Computed values

We ran HSE06 on a (0 0 1) slab of Ta$_4$NbC$_4$ in I4/m (8.9-Å-thick slab) (remark: doubtful) and found that its electronic density of states near the Fermi level (within about 0.2 eV) is 0.297 states/eV per atom. We ran HSE06 on Ba$_4$Sr$_3$Ca$_2$ in C2/m and found that its electronic density of states near the Fermi level (within about 0.2 eV) is 1.233 states/eV per atom. When a (001) surface slab of IrRh$_2$ (around 11 angstroms thick, outermost iridium swapped out for platinum) is calculated with HSE06, the electronic density of states near the Fermi level (within about 0.2 eV) is 0.900 states/eV per atom. When a (0 0 1) slab of SrZnGa$_2$ in Cmcm (6.7-Å-thick slab) is calculated with HSE06 (remark: doubtful), the electronic density of states near the Fermi level (within about 0.2 eV) is 0.305 states/eV per atom. When Ta$_4$VMn$_5$ in P4/mmm is calculated with r2SCAN+rVV10, the electronic density of states near the Fermi level (within about 0.2 eV) is 0.240 states/eV per atom. When the (100) surface of CaAg3In in I4mm (8.2 Å film) is calculated with HSE06 (remark: doubtful), the electronic density of states near the Fermi level (within about 0.2 eV) is 0.431 states/eV per atom. We ran HSE06 on a (100) surface slab of Sc$_2$Al$_3$Ge$_2$ (~10 Å thick, indexed on the ordered crystal's axes, outermost Al replaced by Mg) and found that its electronic density of states near the Fermi level (within about 0.2 eV) is 0.280 states/eV per atom. We ran BEEF-vdW on a (1 1 1) slab of L12 Pd$_3$Ag (11.3-Å-thick slab) (remark: doubtful) and found that its electronic density of states near the Fermi level (within about 0.2 eV) is 1.201 states/eV per atom. When In$_6$GaBi$_2$ in C2/m is calculated with OFR2, the electronic density of states near the Fermi level (within about 0.2 eV) is 0.424 states/eV per atom. We ran LDA on the (110) surface of Pt in I4/mmm (7.1 Å film) and found that its electronic density of states near the Fermi level (within about 0.2 eV) is 1.793 states/eV per atom. We ran WC on a (100) surface slab of NbPt$_3$ (around 9 angstroms thick, outermost platinum swapped out for nickel) and found that its electronic density of states near the Fermi level (within about 0.2 eV) is 0.716 states/eV per atom. We ran r2SCAN+SOC on CaYCu$_2$Ga$_4$ in Amm2 and found that its electronic density of states near the Fermi level (within about 0.2 eV) is 0.266 states/eV per atom. We ran HSE06 on a (1 1 0) slab of Pt$_5$NiCu$_4$ in P4/mmm (7.7-Å-thick slab) and found that its electronic density of states near the Fermi level (within about 0.2 eV) is 0.300 states/eV per atom, its spin polarisation in the vicinity of the Fermi level is 5.08 % and its maximum local spin moment is 1.430 μ_B. When a (0 1 0) slab of Ba$_3$Ga$_2$Ge$_2$ in Immm (12.4-Å-thick slab) is calculated with WC, the electronic density of states near the Fermi level (within about 0.2 eV) is 0.527 states/eV per atom. When a (001) film of Ta4Mo (about 8 Å thick ({100} on the underlying cubic axes), with Nb for the outermost Ta) is calculated with LDA, the electronic density of states near the Fermi level (within about 0.2 eV) is 1.165 states/eV per atom. We ran HSE06 on a (0 0 1) slab of Sr$_4$IrPd in C2/c (9.6-Å-thick slab) and found that its electronic density of states near the Fermi level (within about 0.2 eV) is 0.549 states/eV per atom. When the (11-20) surface of Hf2C in R-3m (8.1 Å film) is calculated with LDA (remark: doubtful: the average over energy may be far from the value at the Fermi level itself, and can even change the other way), the electronic density of states near the Fermi level (within about 0.2 eV) is 0.779 states/eV per atom. We ran HSE06 on a (10$\bar{1}$1) slab of ScCo$_6$Ge$_6$ in P6/mmm (7.5-Å-thick slab) and found that its electronic density of states near the Fermi level (within about 0.2 eV) is 0.409 states/eV per atom. When the (11-20) surface of CaHg2 in P6/mmm (7.3 Å film) is calculated with HSEsol (remark: doubtful), the electronic density of states near the Fermi level (within about 0.2 eV) is 0.619 states/eV per atom. We ran r2SCAN+rVV10 on Ni$_3$Si$_4$ in R$\bar{3}$m and found that its electronic density of states near the Fermi level (within about 0.2 eV) is 0.299 states/eV per atom. When a (1 0 1) slab of Nb$_5$Cr$_4$Fe in P4/mmm (12.0-Å-thick slab) is calculated with MGGAC, the electronic density of states near the Fermi level (within about 0.2 eV) is 0.824 states/eV per atom, the spin polarisation in the vicinity of the Fermi level is -25.31 % and the maximum local spin moment is 3.614 μ_B. When a (1 1 0) slab of NiAl$_5$ in P4/mmm (5.9-Å-thick slab) is calculated with HSE06 (remark: doubtful), the electronic density of states near the Fermi level (within about 0.2 eV) is 0.340 states/eV per atom. We ran SCAN+rVV10 on a (010) surface slab of HfIn$_2$ (approximately 14 Å thick) and found that its electronic density of states near the Fermi level (within about 0.2 eV) is 0.362 states/eV per atom. We ran vdW-DF-C09 on a (10$\bar{1}$0) slab of Ti$_3$TaSn$_2$ in P$\bar{3}$m1 (8.1-Å-thick slab) and found that its electronic density of states near the Fermi level (within about 0.2 eV) is 1.165 states/eV per atom.